amorphous InGaZnO4 generated with a cooling rate of 270 K/ps, O atom (bonded to 2 In and 1 Ga; 2.50 Å from the defect) at an O vacancy holding two H (charge +2; as one H on metal and a hydroxyl; the missing O was bonded to 2 In and 2 Ga; nearest metals Ga at 1.8 Å, In at 2.0 Å, Ga at 2.4 Å, In at 2.6 Å and In at 3.7 Å)
functional: LAK on r²SCAN geometries
remark: such values missed their lab check; a learned potential made the glass
oxygen-17 quadrupolar coupling C_Q: 5.45 MHz